NaRuO2 (C2/m) by SCAN (remark: the magnetic order is undecided) => largest atomic magnetic moment 0.64 μ_B, spontaneous magnetization 0.27 T, modulus of the electron spin polarization P(EF) 100 %
Ge2ON2 (P-62m) by DFT (r2SCAN) => net magnetic moment μ 0.0 μ_B/atom
Mn-Co compound Mn7Co (Im-3m) by DFT (r2SCAN) => average volume per atom 14 A^3/atom
Li6BaBi2Te (lithium barium bismuth telluride) (R3m) by HSE06+D3 => computed Eg 0.9 eV
lithium metaborate(10-1) surface (P2_1) by DFT (r2SCAN) => specific surface energy 0.3 J m⁻²
AuO (gold oxide) (Pbcn) by r²SCAN with the gap of HSE06, with independent particles => thin-film extinction coefficient (k) at λ = 193 nm 1.37, film n at 193 nm 1.96
RbTe2O6 (R-3m) by DFT (r2SCAN) => electronic dielectric constant 5.48, frequency of the lowest Γ-point optical mode 42 cm-1, ω_max(Γ) with LO–TO splitting 764 cm-1
Sc-Pd-Au compound Sc2PdAu3 (P4mm) by DFT (r2SCAN) => width of the spectral range with hyperbolic behavior 0.00 eV, chroma C* 7, lightness L* 72, a* (CIE 1976 L*a*b*) -7, CIE 1976 colour parameter b* -1, lowest of the three principal plasma energies 4.33 eV
Zn3Mn5O8 (zinc manganese oxide) (P-4) by r²SCAN+U => bulk modulus K 130 GPa
Tl2Hg2ZnS4 (thallium mercury zinc sulfide) (C2/c) by r²SCAN+rVV10 => bulk modulus K 30 GPa
silica (Fddd) by DFT (r2SCAN) => bulk modulus K 108 GPa [experimental value: SiO2 (amorphous, silica glass): bulk modulus 37 GPa]
Ta6C5 (tantalum carbide) (R-3m), (01-18) surface plane by r²SCAN+D4 => WF 3.5 eV
MgP4 (P21/c) by hybrid DFT (HSE06) => computed minimum direct band gap 1.32 eV
KTlTe (potassium thallium telluride) (Pnma) by r²SCAN+rVV10 => bulk modulus K 18 GPa
Al3PbTlSiO8 (Pc), temperature: 300 by Boltzmann equation in PET-MAD, on a structure that the potential relaxed and DFT didn't => average lattice thermal conductivity at room temperature from the Boltzmann transport equation with a machine-learned potential 1.30 W/m·K, BTE-calculated κ_latt in the direction of easiest heat flow at room temperature (ML interatomic potential) 1.41 W/m·K, LTC in the most thermally resistive direction at room temperature from the phonon Boltzmann equation with MLIP force constants 1.14 W/m·K, max-to-min anisotropy ratio of the phonon thermal conductivity at room temperature from BTE calculations with a machine-learned force field 1.24, orientation-averaged phonon thermal conductivity at room temperature excluding phonon-isotope scattering (BTE with MLIP force constants) 1.30 W/m·K, MLIP-BTE average phonon linewidth normalized by frequency at room temperature 5.82 %
Ta3O2 (tantalum oxide) (P4/mmm), (001) surface plane by DFT (r2SCAN) => specific surface energy 1.8 J m⁻²
Al2InMg6Bi3Te6 (P31m) by r²SCAN+rVV10 => elastic shear modulus 16 GPa, modulus of elasticity in tension 42 GPa
YGaH (yttrium gallium hydride) (Cmcm) by vdW-DF-cx => formation energy from the elements -0.7 eV per atom
W-Rh-Pt compound W2RhPt3 (Cm) by the bands' velocities (r²SCAN, with PBEsol's spin-orbit correction) => Drude plasma frequency from r2SCAN, SOC-corrected where applicable 5.60 eV
Ag2ZnSnS4 (I-42m) by DFT (r2SCAN) => average volume per atom 23 A^3/atom
Sc6Si10O29 (P-1) by DFT (r2SCAN) => volumetric mass density 3.26 g/cm3, E_compound − E_competing phases 27 meV atom⁻¹, E_coh 6.71 eV per atom
CaSiTeO6 (P312) by hybrid DFT (HSE06) => net magnetic moment μ 0.0 μ_B/atom
HfBiPbO4Cl (P2_1/c) by r²SCAN+rVV10, averaged at 300 K => average hole effective mass 5.34 m₀
Th-Ni-Zn compound ThNiZn12 (Fm-3c) by DFT (LDA) => average volume per atom 14 A^3/atom
Mn-Cu compound MnCu (P4/nmm) by DFT (r2SCAN) => average volume per atom 13 A^3/atom
Zr-Ti compound ZrTi3 (Pmmn) by DFT (r2SCAN) => transport spin polarisation Pt (negative for minority spin) 0.00 %, smallest principal value of the plasma frequency tensor 3.21 eV, largest plasma energy ħω_p along any direction 3.32 eV, product of bulk resistivity and electron mean free path 14.4 10⁻¹⁶ Ω m², ρλ along the best axis 13.1 10⁻¹⁶ Ω m², ρλ figure of merit along the least favorable axis 15.6 10⁻¹⁶ Ω m²
GaCaNaNF (P4/nmm) by DFT (r2SCAN) => bulk modulus K 71 GPa
braggite Pt3PdS4 by hybrid DFT (HSE06) => computed minimum direct band gap 1.02 eV, volumetric mass density 9.92 g/cm3, E_compound − E_competing phases 45 meV atom⁻¹
arsenolite (As4O6) (Fd-3m) by HSE06+D3 => formation energy from the elements -1.2 eV per atom [experimental value: formation enthalpy -154 kcal/mol for As2O3 (octahedral, 291 K)]
hexagonal lanthanum oxide (P-3m1), temperature: 300 by DFT (r2SCAN) => largest principal value of the r2SCAN BTE lattice thermal conductivity tensor at room temperature 4.10 W/m·K, mean κ_lat at room temperature with no phonon–isotope scattering (r2SCAN phonon BTE) 4.06 W/m·K, r2SCAN BTE 4ph share of heat-carrying phonon scattering at room temperature 16.0 %, cutoff MFP giving half of the total lattice thermal conductivity at room temperature by the BTE with the r2SCAN meta-GGA 11.7 nm, lattice thermal conductivity κa at room temperature from r2SCAN BTE calculations 4.10 W/m·K, phonon thermal conductivity along b at room temperature from r²SCAN Boltzmann transport calculations 4.10 W/m·K
barium monoferrite (P2_1), temperature: 300 by hybrid DFT (HSE06) (remark: without scattering by spins) => maximum directional lattice thermal conductivity κ_lat at room temperature (BTE with HSE06 force constants) 1.31 W/m·K, orientation-averaged phonon thermal conductivity at room temperature excluding phonon-isotope scattering (BTE with the HSE06 hybrid functional) 1.25 W/m·K, κL along a at room temperature (HSE06, BTE) 1.26 W/m·K, b-axis lattice thermal conductivity at room temperature (HSE06, phonon BTE) 1.20 W/m·K, phonon thermal conductivity along c at room temperature from Boltzmann transport calculations with the HSE06 hybrid functional 1.27 W/m·K
Mo3C2 (R-3c) by DFT (r2SCAN) => bulk modulus K 312 GPa